| Formula | Symmetry | System | Functional | Ionization potential (IP) [eV] |
|---|---|---|---|---|
| gold copper gallium oxide AuCuGa2O4 | P-6m2 | (11-20) face, 6.0 Å film | r2SCAN | 4.88 |
| CaInBr3 | Cmcm | (110) surface, 8.0 Å film | HSE06 | 6.42 |
| lithium gold sulfide LiAuS2 | C2/m | (110) face, 12.6 Å film | LDA | 5.44 |
| FeAsTe | P21/c | (010) face, 6.0 Å film | v2-sregTM | 5.09 |
| ordered In0.2Al0.8As0.6Sb0.4 | Imm2 | (010) face, 8.4 Å film | SCAN | 5.10 |
| yttrium oxide YO2 | C2/m | (010) face, 5.6 Å film | r2SCAN | 3.96 |
| tungsten telluride WTe2 | P-6m2 | two-dimensional (2D) nanosheet, 1 layer | GAM | 4.49 |
| ordered GeS0.4Se0.4Te0.2 | Cm | (010) face, 5.9 Å film | PBEsol | 4.75 |